MgNiAl in Pnma
functional: DFT-r2SCAN
reflectance (450 nm): 54 %
reflectance (550 nm): 62 %
reflectance (633 nm): 65 %
reflectance (650 nm): 65 %

Nb4Ni2C in Fd-3m
functional: DFT-r2SCAN
reflectance (450 nm): 52 %
reflectance (550 nm): 54 %
reflectance (633 nm): 55 %
reflectance (650 nm): 56 %

TaRhAu2 in Pmma
functional: DFT-r2SCAN
reflectance (450 nm): 55 %
reflectance (550 nm): 52 %
reflectance (633 nm): 52 %
reflectance (650 nm): 52 %

Sc3RuGe3 in C2/m
functional: DFT-r2SCAN
reflectance (450 nm): 45 %
reflectance (550 nm): 44 %
reflectance (633 nm): 42 %
reflectance (650 nm): 42 %

NbRh2Ir in P4/mmm
functional: DFT-r2SCAN
reflectance (450 nm): 67 %
reflectance (550 nm): 63 %
reflectance (633 nm): 65 %
reflectance (650 nm): 66 %

ZrIr3Al2 in P4/mmm
functional: DFT-r2SCAN
reflectance (450 nm): 50 %
reflectance (550 nm): 48 %
reflectance (633 nm): 42 %
reflectance (650 nm): 41 %

Sr3Pd2As4 in C2/m
functional: DFT-r2SCAN
reflectance (450 nm): 39 %
reflectance (550 nm): 42 %
reflectance (633 nm): 40 %
reflectance (650 nm): 40 %

Zr4NiSi in I422
functional: DFT-r2SCAN
reflectance (450 nm): 54 %
reflectance (550 nm): 51 %
reflectance (633 nm): 58 %
reflectance (650 nm): 60 %

Pt3In8Ga in Pm-3m
functional: DFT-r2SCAN
reflectance (450 nm): 63 %
reflectance (550 nm): 65 %
reflectance (633 nm): 57 %
reflectance (650 nm): 57 %

Au2GaBi in R-3m
functional: DFT-r2SCAN
reflectance (450 nm): 72 %
reflectance (550 nm): 72 %
reflectance (633 nm): 79 %
reflectance (650 nm): 79 %

La2Pt3AuSi4 in P-4m2
functional: DFT-r2SCAN
reflectance (450 nm): 41 %
reflectance (550 nm): 44 %
reflectance (633 nm): 45 %
reflectance (650 nm): 45 %

La2IrZn5 in Cmcm
functional: DFT-r2SCAN
reflectance (450 nm): 54 %
reflectance (550 nm): 59 %
reflectance (633 nm): 63 %
reflectance (650 nm): 63 %